Simulation summary

Ta7Nb3 (No. 12) was studied in PET-MAD-S 1.6 (machine-learned potential), where its ΔE_f equals 0.00 eV atom⁻¹.

Within r2SCAN+D4+SOC, C2H12In2N2 (P21/c) is found to have a ΔE_f of -0.02 eV atom⁻¹.

Be2Cd5Se2Te5 (No. 160) was studied in r2SCAN, where its ΔE_f equals -0.49 eV atom⁻¹.

Within PBEsol, Mg3Hg4Se7 (R3m) (R3m order with 14% unlike pairs) is found to have a ΔE_f of -0.63 eV atom⁻¹.